| compound | symmetry | system | functional | result |
|---|---|---|---|---|
| TaWMo<sub>6</sub> | Pm | ε<sub>biax</sub> = +1% in the (001) plane, all other strains zero | EAM (force field) | energy relative to the unstrained cell 5.843 meV/atom; mean in-plane stress, positive in tension 5.725 GPa |
| β-dimolybdenum nitride | - | +1% biaxial strain parallel to (001) | MACE-MPA-0 (machine-learned potential) | energy relative to the unstrained cell 3.760 meV/atom; mean in-plane stress, positive in tension 4.647 GPa |
| InGaO<sub>3</sub> | Cm | ε<sub>biax</sub> = -2.4% in the (010) plane, all other strains zero | PET-MAD-S 1.6 (machine-learned potential) | energy relative to the unstrained cell 14.61 meV/atom; mean in-plane stress, positive in tension -8.346 GPa |
| CuRuRhNiAl4 | Pmm2 | +0.75% shear strain between [100] and [010] | PET-MAD-S 1.6 (machine-learned potential) | energy relative to the unstrained cell 0.294 meV/atom; shear stress 0.960 GPa |